An O atom (bonded to 1 In and 1 Ga; to 2 In and 1 Ga without the defect; 1.67 Å from the defect) at interstitial H (charge -1; as a hydroxyl; nearest metals Ga at 2.3 Å, Zn at 2.4 Å, In at 3.0 Å, Ga at 3.1 Å and In at 3.1 Å) in amorphous InGaZnO_x (In/Ga/Zn molar ratio 1/1/2) was studied in r²SCAN (remark: such values missed their lab check; a learned potential made the glass; it may ionize in a larger cell; metals trap two of the electrons, and in HSE06 such forms are almost never as stable as charge +1), where its quadrupole coupling C_Q of ¹⁷O equals 4.46 MHz and its field-gradient asymmetry η equals 0.74. Within LAK on r2SCAN geometries, an O atom (bonded to 3 Ga; 2.36 Å from the defect) at interstitial H (charge -1; as H on metal; nearest metals Ga at 1.7 Å, In at 1.9 Å, Ga at 2.8 Å, Ga at 3.0 Å and Ga at 3.0 Å) in amorphous In-Ga-Zn oxide (In:Ga:Zn = 2:3:1) (remark: such values missed their lab check; a learned potential made the glass; usually not the lowest form at this charge) is found to have a quadrupole coupling C_Q of ¹⁷O of 4.92 MHz. Within r2SCAN with semicore states, an O atom (bonded to 2 In and 2 Zn at 1.91 to 2.42 Å) in amorphous In-Zn oxide (In:Zn = 1:1) (defect-free, quenched sample 7) (remark: such values missed their lab check; a learned potential made the glass) is found to have a quadrupole coupling C_Q of ¹⁷O of 2.54 MHz. Within r²SCAN, an O atom (bonded to 2 In and 2 Zn; 3.99 Å from the defect) at an O vacancy with one H 3.3 Å away (charge -1; as H on metal; the missing O was bonded to 3 In and 1 Zn; the metals nearest to the vacant site are In at 1.8 Å, In at 1.9 Å, In at 2.0 Å, In at 3.4 Å and In at 3.5 Å) in amorphous In-Zn oxide (In:Zn = 2:1) (remark: such values missed their lab check; a learned potential made the glass; metals trap two of the electrons, and in HSE06 such forms are almost never as stable as charge +1) is found to have a quadrupole coupling C_Q of ¹⁷O of 2.11 MHz and a field-gradient asymmetry η of 0.29. Within HSE06 on r2SCAN geometries, an O atom (bonded to 2 In, 1 Ga and 1 Zn; 3.82 Å from the defect) at an O vacancy (charge +2; the missing O was bonded to 1 In, 1 Ga and 1 Zn; nearest metals Zn at 1.8 Å, In at 2.3 Å, Ga at 2.5 Å, Ga at 3.5 Å and In at 4.0 Å) in a-InGaZnO4 at a low density of 5.24 g/cm³ (remark: such values missed their lab check; a learned potential made the glass; includes a lasting rearrangement of the glass; the sign means little, as η is near 1) is found to have a quadrupole coupling C_Q of ¹⁷O of 2.02 MHz. Within r²SCAN, an O atom (bonded to 2 Ga and 1 Zn; 3.86 Å from the defect) at an O vacancy (charge +2; the missing O was bonded to 4 Zn; nearest metals Zn at 2.4 Å, Zn at 2.8 Å, Zn at 3.0 Å, Zn at 3.1 Å and Ga at 3.6 Å) in amorphous InGaZnO_x (In/Ga/Zn molar ratio 1/3/6) (remark: such values missed their lab check; a learned potential made the glass; includes a lasting rearrangement of the glass) is found to have a quadrupole coupling C_Q of ¹⁷O of -5.23 MHz and a field-gradient asymmetry η of 0.70. Within r²SCAN, an O atom (bonded to 2 Ga and 1 Zn; 2.64 Å from the defect) at an O vacancy (charge +2; the missing O was bonded to 3 Ga and 1 Zn; nearest metals Ga at 2.4 Å, Ga at 2.4 Å, Ga at 2.5 Å, Zn at 2.7 Å and Zn at 3.0 Å) in amorphous GaZnO_x (Ga/Zn = 2/1) (remark: such values missed their lab check; a learned potential made the glass; includes a lasting rearrangement of the glass) is found to have a quadrupole coupling C_Q of ¹⁷O of 6.29 MHz and a field-gradient asymmetry η of 0.30. Within HSE06 on r2SCAN geometries, an O atom (bonded to 3 In and 1 Ga; 3.07 Å from the defect) at interstitial H (charge -1; as H on metal; nearest metals In at 1.8 Å, Zn at 2.7 Å, In at 2.9 Å, In at 3.3 Å and Ga at 3.3 Å) in amorphous InGaZnO_x (In/Ga/Zn molar ratio 10/1/1) (remark: such values missed their lab check; a learned potential made the glass; the structure isn't a minimum in HSE06; usually not the lowest form at this charge) is found to have a quadrupole coupling C_Q of ¹⁷O of -2.79 MHz. Within r²SCAN, an O atom (bonded to 2 In and 2 Ga; 3.44 Å from the defect) at interstitial H (charge -1; as a hydroxyl; nearest metals Ga at 2.4 Å, In at 2.7 Å, Ga at 2.8 Å, Ga at 3.1 Å and Ga at 3.2 Å) in amorphous InGaO_x (In/Ga = 1/2) (remark: such values missed their lab check; a learned potential made the glass; metals trap two of the electrons, and in HSE06 such forms are almost never as stable as charge +1; includes a lasting rearrangement of the glass) is found to have a quadrupole coupling C_Q of ¹⁷O of -1.87 MHz and a field-gradient asymmetry η of 0.49. Within HSE06 on r2SCAN geometries, an O atom (bonded to 3 In and 1 Ga; 2.86 Å from the defect) at an O vacancy holding one H (charge -1; as H on metal; the missing O was bonded to 2 In and 2 Ga; nearest metals Ga at 1.9 Å, In at 2.1 Å, In at 2.2 Å, Ga at 2.3 Å and Ga at 3.6 Å) in amorphous InGaO_x (In/Ga = 1/1) (remark: such values missed their lab check; a learned potential made the glass; metals trap two of the electrons, and in HSE06 such forms are almost never as stable as charge +1; the sign means little, as η is near 1) is found to have a quadrupole coupling C_Q of ¹⁷O of 1.67 MHz. Within HSE06 on r2SCAN geometries, an O atom (bonded to 1 In and 3 Zn; to 1 In and 2 Zn without the defect; 3.52 Å from the defect) at an O vacancy (charge +2; the missing O was bonded to 2 In and 2 Zn; nearest metals In at 2.4 Å, In at 2.4 Å, Zn at 2.5 Å, Zn at 2.5 Å and Zn at 2.8 Å) in amorphous InZnO_x (In/Zn = 1/2) (remark: such values missed their lab check; a learned potential made the glass; includes a lasting rearrangement of the glass) is found to have a quadrupole coupling C_Q of ¹⁷O of 4.24 MHz. Within r²SCAN, an O atom (bonded to 4 Zn; 3.03 Å from the defect) at an O vacancy holding one H (charge +1; as H on metal; the missing O was bonded to 1 In and 3 Zn; nearest metals Zn at 2.0 Å, Zn at 2.1 Å, In at 2.4 Å, Zn at 2.8 Å and Zn at 3.4 Å) in amorphous InZnO_x (In/Zn = 1/3) (remark: such values missed their lab check; a learned potential made the glass) is found to have a quadrupole coupling C_Q of ¹⁷O of -1.51 MHz and a field-gradient asymmetry η of 0.33. An O atom (bonded to 3 In; 3.63 Å from the defect) at an O vacancy (charge +2; the missing O was bonded to 3 In and 1 Ga; nearest metals In at 2.0 Å, In at 2.0 Å, Ga at 2.2 Å, In at 2.6 Å and Ga at 3.7 Å) in amorphous InGaO_x (In/Ga = 3/1) was studied in r²SCAN (remark: such values missed their lab check; a learned potential made the glass; the sign means little, as η is near 1), where its quadrupole coupling C_Q of ¹⁷O equals -3.08 MHz and its field-gradient asymmetry η equals 0.96. An O atom (bonded to 4 Zn at 1.94 to 2.00 Å) (the 2nd highest in coupling of 3 such) in amorphous InZnO_x (In/Zn = 1/5) (defect-free quenched configuration #3) was studied in r2SCAN with semicore states (remark: such values missed their lab check; a learned potential made the glass; the sign means little, as η is near 1), where its quadrupole coupling C_Q of ¹⁷O equals 1.57 MHz. An O atom (bonded to 1 In, 1 Ga and 1 Zn; 2.40 Å from the defect) at an O vacancy (charge +2; the missing O was bonded to 2 In and 1 Ga; nearest metals Ga at 2.1 Å, In at 2.2 Å, In at 2.3 Å, In at 3.1 Å and Zn at 3.4 Å) in amorphous InGaZnO_x (In/Ga/Zn molar ratio 3/1/1) was studied in LAK on r2SCAN geometries (remark: such values missed their lab check; a learned potential made the glass), where its quadrupole coupling C_Q of ¹⁷O equals 5.12 MHz. An O atom (bonded to 2 In, 1 Ga and 1 Zn; to 2 In and 1 Ga without the defect; 3.68 Å from the defect) at interstitial H (charge -1; as a hydroxyl; nearest metals Ga at 2.3 Å, Zn at 2.4 Å, In at 2.9 Å, Zn at 3.1 Å and In at 3.3 Å) in amorphous InGaZnO_x (In/Ga/Zn molar ratio 2/1/2) was studied in r²SCAN (remark: such values missed their lab check; a learned potential made the glass; the structure isn't a minimum in HSE06; metals trap two of the electrons, and in HSE06 such forms are almost never as stable as charge +1; includes a lasting rearrangement of the glass), where its quadrupole coupling C_Q of ¹⁷O equals 3.21 MHz and its field-gradient asymmetry η equals 0.58.